formula & case & functional & remark & result \\
\hline
amorphous InGaZnO4 (cooled at 270 K/ps) & O atom (bonded to 2 In and 1 Zn; 3.63 Å from the defect) at an O vacancy (charge +2; the missing O was bonded to 2 In and 1 Ga; nearest metals Ga at 1.9 Å, In at 2.4 Å, In at 2.6 Å, Ga at 3.5 Å and Ga at 3.5 Å) & r²SCAN & not checked against measurements; a learned potential made the glass; without the cell's charged background, about 0.2 eV higher per unit of positive charge; with the core hole its sign may differ & initial-state O 1s core-level binding energy shift relative to the O average in the defect-free film -0.07 eV; change in the atom's initial-state O 1s binding energy on introducing the defect 0.31 eV \\
amorphous 1:1:4 indium-gallium-zinc oxide & O vacancy holding one H (charge -1; with two electrons trapped on metals) & r²SCAN & not checked against measurements; a learned potential made the glass; without the cell's charged background, about 0.2 eV higher per unit of positive charge; with the core hole its sign may differ; most sites may ionize in a larger cell; some sites include a lasting rearrangement of the glass; most sites are probably less stable than at charge +1 & defect-induced change in the average initial-state 1s binding energy of the same oxygen atoms within 4 Å of the defect (mean across 12 sites) -0.05 eV; initial-state O 1s binding energy shift (averaged over O atoms within 4 Å of the defect, relative to the same atoms in the defect-free structure, minimum of 12 sites) -0.18 eV; highest of 12 per-site averages of the initial-state O 1s XPS binding energy shift for oxygen within 4 Å of the defect, with respect to the same atoms in its absence 0.13 eV \\
amorphous 2:1:1 indium-gallium-zinc oxide & O atom (bonded to 2 In and 2 Zn; 3.09 Å from the defect) at interstitial H (charge -1; as H on metal; nearest metals Zn at 1.6 Å, In at 2.0 Å, In at 2.4 Å, Zn at 2.8 Å and Ga at 3.7 Å) & r²SCAN & not checked against measurements; a learned potential made the glass; usually not the lowest form at this charge; includes a lasting rearrangement of the glass; without the cell's charged background, about 0.2 eV higher per unit of positive charge; with the core hole its sign may differ & initial-state O 1s core-level binding energy shift relative to the O average in the defect-free film 0.14 eV; change in the atom's initial-state O 1s binding energy on introducing the defect 0.35 eV \\
amorphous 1:1:2 indium-gallium-zinc oxide & O atom (bonded to 1 In and 2 Ga; 2.73 Å from the defect) at an O vacancy holding one H (charge +1; as H on metal; the missing O was bonded to 1 In, 1 Ga and 2 Zn; nearest metals Zn at 1.9 Å, Ga at 1.9 Å, In at 2.2 Å, Zn at 2.4 Å and In at 3.4 Å) & r²SCAN & not checked against measurements; a learned potential made the glass; without the cell's charged background, about 0.2 eV higher per unit of positive charge; with the core hole its sign may differ & initial-state O 1s core-level binding energy shift relative to the O average in the defect-free film 0.63 eV; change in the atom's initial-state O 1s binding energy on introducing the defect 0.29 eV \\
amorphous In-Ga-Zn oxide (In:Ga:Zn = 2:2:1) & O atom (bonded to 1 In, 1 Ga and 2 Zn; to 1 Ga and 2 Zn without the defect; 3.88 Å from the defect) at interstitial H (charge -1; as H on metal; nearest metals Zn at 1.6 Å, In at 1.9 Å, In at 3.0 Å, Zn at 3.3 Å and Zn at 3.3 Å) & r²SCAN & not checked against measurements; a learned potential made the glass; usually not the lowest form at this charge; includes a lasting rearrangement of the glass; without the cell's charged background, about 0.2 eV higher per unit of positive charge; with the core hole its sign may differ & initial-state O 1s core-level binding energy shift relative to the O average in the defect-free film -0.26 eV; change in the atom's initial-state O 1s binding energy on introducing the defect 0.29 eV \\
amorphous 3:1:2 indium-gallium-zinc oxide & O atom (bonded to 3 In and 1 Ga; 2.81 Å from the defect) at interstitial H (charge -1; as H on metal; nearest metals Zn at 1.6 Å, Zn at 1.7 Å, Ga at 3.1 Å, In at 3.3 Å and In at 3.3 Å) & r²SCAN & not checked against measurements; a learned potential made the glass; usually not the lowest form at this charge; without the cell's charged background, about 0.2 eV higher per unit of positive charge; with the core hole its sign may differ & initial-state O 1s core-level binding energy shift relative to the O average in the defect-free film -0.45 eV; change in the atom's initial-state O 1s binding energy on introducing the defect -0.10 eV \\
Ga$_2$O$_3$ with an amorphous structure & O atom (bonded to 3 Ga; 3.78 Å from the defect) at an O vacancy (charge +2; the missing O was bonded to 3 Ga; nearest metals Ga at 1.9 Å, Ga at 2.1 Å, Ga at 2.3 Å, Ga at 3.0 Å and Ga at 3.1 Å) & r²SCAN & not checked against measurements; a learned potential made the glass; includes a lasting rearrangement of the glass; without the cell's charged background, about 0.2 eV higher per unit of positive charge; with the core hole its sign may differ & initial-state O 1s core-level binding energy shift relative to the O average in the defect-free film -0.84 eV; change in the atom's initial-state O 1s binding energy on introducing the defect -0.31 eV \\
amorphous In-Ga-Zn oxide (In:Ga:Zn = 1:3:2) & O atom (bonded to 2 In, 1 Ga and 1 Zn; 2.96 Å from the defect) at interstitial H (charge -1; as H on metal; nearest metals Zn at 1.7 Å, Zn at 1.7 Å, Zn at 2.4 Å, Zn at 3.1 Å and In at 3.1 Å) & r²SCAN & not checked against measurements; a learned potential made the glass; usually not the lowest form at this charge; without the cell's charged background, about 0.2 eV higher per unit of positive charge; with the core hole its sign may differ & initial-state O 1s core-level binding energy shift relative to the O average in the defect-free film 0.10 eV; change in the atom's initial-state O 1s binding energy on introducing the defect -0.03 eV \\
amorphous oxide of In and Zn in the atomic ratio 2:1 & O atom (bonded to 3 In and 1 Zn; to 4 In without the defect; 3.62 Å from the defect) at interstitial H (charge +1; as a hydroxyl; nearest metals Zn at 2.4 Å, In at 2.7 Å, In at 2.7 Å, Zn at 2.8 Å and In at 2.9 Å) & r²SCAN & not checked against measurements; a learned potential made the glass; includes a lasting rearrangement of the glass; without the cell's charged background, about 0.2 eV higher per unit of positive charge; with the core hole its sign may differ & initial-state O 1s core-level binding energy shift relative to the O average in the defect-free film 0.04 eV; change in the atom's initial-state O 1s binding energy on introducing the defect -0.15 eV \\
amorphous oxide of In and Ga in the atomic ratio 1:1 & O atom (bonded to 1 In and 2 Ga; 3.45 Å from the defect) at an O vacancy (charge +2; the missing O was bonded to 1 In and 2 Ga; nearest metals Ga at 1.8 Å, In at 2.3 Å, Ga at 2.7 Å, Ga at 2.8 Å and In at 3.2 Å) & r²SCAN & not checked against measurements; a learned potential made the glass; includes a lasting rearrangement of the glass; without the cell's charged background, about 0.2 eV higher per unit of positive charge; with the core hole its sign may differ & initial-state O 1s core-level binding energy shift relative to the O average in the defect-free film -0.04 eV; change in the atom's initial-state O 1s binding energy on introducing the defect -0.12 eV \\
amorphous In-Ga oxide (In:Ga = 1:2) & O atom (bonded to 1 In and 2 Ga; 3.83 Å from the defect) at interstitial H (charge -1; as a hydroxyl; nearest metals Ga at 2.5 Å, In at 2.6 Å, Ga at 2.6 Å, In at 2.8 Å and Ga at 2.9 Å) & r²SCAN & not checked against measurements; a learned potential made the glass; metals trap two of the electrons, and in HSE06 such forms are almost never as stable as charge +1; includes a lasting rearrangement of the glass; without the cell's charged background, about 0.2 eV higher per unit of positive charge; with the core hole its sign may differ & initial-state O 1s core-level binding energy shift relative to the O average in the defect-free film 0.06 eV; change in the atom's initial-state O 1s binding energy on introducing the defect -0.17 eV \\
amorphous 5:1:3 indium-gallium-zinc oxide & O atom (bonded to 3 In and 1 Zn; 3.17 Å from the defect) at an O vacancy holding one H (charge +1; as H on metal; the missing O was bonded to 3 In and 1 Zn; nearest metals In at 1.9 Å, In at 2.5 Å, In at 2.5 Å, Zn at 2.6 Å and In at 3.3 Å) & r²SCAN & not checked against measurements; a learned potential made the glass; includes a lasting rearrangement of the glass; without the cell's charged background, about 0.2 eV higher per unit of positive charge; with the core hole its sign may differ & initial-state O 1s core-level binding energy shift relative to the O average in the defect-free film 0.29 eV; change in the atom's initial-state O 1s binding energy on introducing the defect -0.12 eV \\
amorphous In-Ga-Zn oxide (In:Ga:Zn = 1:3:6) & O atom (bonded to 1 Ga and 3 Zn; 2.98 Å from the defect) at an O vacancy (charge 0; the missing O was bonded to 4 Zn; nearest metals Zn at 1.6 Å, Zn at 1.7 Å, Zn at 1.8 Å, Zn at 1.9 Å and Zn at 2.7 Å) & r²SCAN & not checked against measurements; a learned potential made the glass; with the core hole its sign may differ & initial-state O 1s core-level binding energy shift relative to the O average in the defect-free film 0.14 eV; change in the atom's initial-state O 1s binding energy on introducing the defect -0.06 eV \\
amorphous 4:2:3 indium-gallium-zinc oxide & O atom (bonded to 4 In; 3.98 Å from the defect) at an O vacancy holding one H (charge -1; as H on metal; the missing O was bonded to 2 In and 1 Zn; nearest metals In at 1.7 Å, In at 2.1 Å, Zn at 2.1 Å, In at 3.4 Å and In at 3.5 Å) & r²SCAN & not checked against measurements; a learned potential made the glass; metals trap two of the electrons, and in HSE06 such forms are almost never as stable as charge +1; without the cell's charged background, about 0.2 eV higher per unit of positive charge; with the core hole its sign may differ & initial-state O 1s core-level binding energy shift relative to the O average in the defect-free film -0.02 eV; change in the atom's initial-state O 1s binding energy on introducing the defect -0.38 eV \\
amorphous In-Ga-Zn oxide (In:Ga:Zn = 2:1:2) & O atom (bonded to 2 In, 1 Ga and 1 Zn; 2.90 Å from the defect) (the lower in shift of 2 such) at an O vacancy holding one H (charge +1; as H on metal; the missing O was bonded to 2 In and 2 Zn; nearest metals Zn at 1.8 Å, Zn at 1.9 Å, In at 2.2 Å, In at 2.6 Å and Ga at 3.4 Å) & r²SCAN & not checked against measurements; a learned potential made the glass; without the cell's charged background, about 0.2 eV higher per unit of positive charge; with the core hole its sign may differ & initial-state O 1s core-level binding energy shift relative to the O average in the defect-free film 0.15 eV; change in the atom's initial-state O 1s binding energy on introducing the defect -0.15 eV \\
amorphous In-Zn oxide (In:Zn = 1:1) & O atom (of a hydroxyl; neighbours Zn at 2.06 Å (which has 4 O), In at 2.28 Å (6 O), In at 2.29 Å (6 O); H at 0.972 Å; 0.97 Å from the defect) at interstitial H (charge +1; as a hydroxyl; nearest metals Zn at 2.5 Å, In at 2.6 Å, In at 2.6 Å, Zn at 2.6 Å and Zn at 2.9 Å) & r²SCAN & not checked against measurements; a learned potential made the glass; includes a lasting rearrangement of the glass; without the cell's charged background, about 0.2 eV higher per unit of positive charge; with the core hole its sign may differ & initial-state O 1s core-level binding energy shift relative to the O average in the defect-free film 0.92 eV; change in the atom's initial-state O 1s binding energy on introducing the defect 1.16 eV \\